DFT results

LDA predicts that Cd2Zn2Te3Se in R3m (remark: doubtful: the cell and its end members may not have kept one structure) has an energy relative to the composition-weighted average of CdZnSe2 and CdZnTe2 in their R3m forms of 0.586 meV atom⁻¹. PET-OMAD-S (machine-learned potential) predicts that ordered Cd0.5Zn0.5Te0.25Se0.75 in R3m, rhombohedral (remark: doubtful: the cell and its end members may not have kept one structure) has an energy relative to the composition-weighted average of CdZnSe2 and CdZnTe2 in their R3m forms of 1.031 meV atom⁻¹.